When Hf3TiBi4 [Pmmn, No. 59] is calculated with r2SCAN+rVV10, the states at the Fermi level per eV per atom of its element (Hf 5d) is 0.63, the states at the Fermi level per eV per atom of its element (Ti 3d) is 1.19, the states at the Fermi level per eV per atom of its element (Bi 6s) is 0.031 and the states at the Fermi level per eV per atom of its element (Bi 6p) is 0.38.

We ran DFT-r2SCAN on Ti3Si [Pmmn, No. 59] and found that its states at the Fermi level per eV per atom of its element (Ti 3d) is 0.74 and its states at the Fermi level per eV per atom of its element (Si 3p) is 0.067.

We ran DFT-r2SCAN on Y2Ir4ZnGa3 [P-4m2, No. 115] and found that its states at the Fermi level per eV per atom of its element (Y 4d) is 0.47, its states at the Fermi level per eV per atom of its element (Ir 5d) is 0.35, its states at the Fermi level per eV per atom of its element (Zn 3d) is 0.014, its states at the Fermi level per eV per atom of its element (Ga 4s) is 0.054 and its states at the Fermi level per eV per atom of its element (Ga 4p) is 0.32.

We ran DFT-r2SCAN on Sc6Ni13Ga4 [Im-3m, No. 229] and found that its states at the Fermi level per eV per atom of its element (Sc 3d) is 0.43, its states at the Fermi level per eV per atom of its element (Ni 3d) is 0.36, its states at the Fermi level per eV per atom of its element (Ga 4s) is 0.039 and its states at the Fermi level per eV per atom of its element (Ga 4p) is 0.43.

When Fe10ZnAl5 [I422, No. 97] is calculated with DFT-r2SCAN, the states at the Fermi level per eV per atom of its element (Fe 3d) is 0.39, the states at the Fermi level per eV per atom of its element (Zn 3d) is 0.008 and the states at the Fermi level per eV per atom of its element (Al 3p) is 0.17.

When Sr3Pa2PuAs6 [C2/m, No. 12] is calculated with r2SCAN+rVV10, the states at the Fermi level per eV per atom of its element (As 4p) is 0.024.

We ran DFT-r2SCAN on CoSi4 [I4/mmm] and found that its states at the Fermi level per eV per atom of its element (Co 3d) is 0.26 and its states at the Fermi level per eV per atom of its element (Si 3p) is 0.16.

We ran DFT-r2SCAN on LaMn2PN [Cmcm, No. 63] and found that its states at the Fermi level per eV per atom of its element (La 5d) is 0.35, its states at the Fermi level per eV per atom of its element (La 4f) is 0.064, its states at the Fermi level per eV per atom of its element (Mn 3d) is 0.61, its states at the Fermi level per eV per atom of its element (P 3p) is 0.11 and its states at the Fermi level per eV per atom of its element (N 2p) is 0.071.

We ran DFT-r2SCAN on Ca2Au4InAl3 [P-4m2] and found that its states at the Fermi level per eV per atom of its element (Ca 3d) is 0.42, its states at the Fermi level per eV per atom of its element (Au 5d) is 0.086, its states at the Fermi level per eV per atom of its element (In 5s) is 0.045, its states at the Fermi level per eV per atom of its element (In 5p) is 0.45 and its states at the Fermi level per eV per atom of its element (Al 3p) is 0.51.

When Ce2PuO4Te [P4/mmm, No. 123] is calculated with r2SCAN+U, the states at the Fermi level per eV per atom of its element (Ce 5d) is 0.026, the states at the Fermi level per eV per atom of its element (Ce 4f) is 0.54, the states at the Fermi level per eV per atom of its element (Pu 6d) is 0.011, the states at the Fermi level per eV per atom of its element (Pu 5f) is 1.42, the states at the Fermi level per eV per atom of its element (O 2p) is 0.039 and the states at the Fermi level per eV per atom of its element (Te 5s) is 0.002.

We ran DFT-r2SCAN on TlCu6O8Br [Fm-3m, No. 225] and found that its states at the Fermi level per eV per atom of its element (Tl 6s) is 0.00, its states at the Fermi level per eV per atom of its element (Tl 6p) is 0.015, its states at the Fermi level per eV per atom of its element (Cu 3d) is 0.17, its states at the Fermi level per eV per atom of its element (Br 4p) is 0.029 and its states at the Fermi level per eV per atom of its element (O 2p) is 0.15.

We ran DFT-r2SCAN on PtZn2Ga [C2/m, No. 12] and found that its states at the Fermi level per eV per atom of its element (Pt 5d) is 0.18, its states at the Fermi level per eV per atom of its element (Zn 3d) is 0.008, its states at the Fermi level per eV per atom of its element (Ga 4s) is 0.048 and its states at the Fermi level per eV per atom of its element (Ga 4p) is 0.29.